DFT results

With HSE06 hybrid DFT, we obtain for the N_O-Zr_Hf complex in monoclinic HfO2 [No. 14] (charge +2, spin 1/2, on the O site with 3 Hf at a mean 2.08 Å, about C1 symmetry, nucleus: Hf with 7 O at 2.03 to 2.26 Å, 3.1 Å from the atom with the most spin) (remark: the isotropic part lacks core polarization) a ¹⁷⁷Hf principal hyperfine coupling constant (smallest in magnitude) of 22.4 MHz, an intermediate-magnitude principal value of the ¹⁷⁷Hf hyperfine tensor of 22.7 MHz and a principal component of A(¹⁷⁷Hf) with the largest absolute value of 30.5 MHz.